Simulation summary

DFT-r2SCAN run on trigonal Mg₂PtZn₆ in No. 164 finished: states at Fermi level with spin-orbit coupling = 0.32 per eV per atom, cohesive energy with spin-orbit coupling = 2.18 eV/atom
r2SCAN+U run on CaLa2VO6 in R-3 finished: gap slope with pressure = 2.5 meV/GPa, theoretical gap slope with log volume = -0.34 eV, theoretical least direct gap slope with log volume = -0.75 eV, log moment slope with log volume = 0.28, hydrostatic bulk modulus = 137 GPa